- the reaction Si2H6* → SiH3SiH2* + H* on Ni/Si-terminated NiSi(111) precovered with 1.9 Me-amd per nm², 1.54 nm² cell, Me-amd: N,N'-dimethylacetamidinate: optB88-vdW//rev-vdW-DF2 (remark: the same calculation in rev-vdW-DF2 missed its lab check on clean surfaces' barriers; the layer rearranges into a higher form than its reference, and a lower one may exist; the search may have missed a lower arrangement of the layer; getting through the layer probably has a higher barrier) reverse activation barrier from the separately adsorbed products 1.51 eV, saddle-point energy with respect to the gaseous reactant -0.16 eV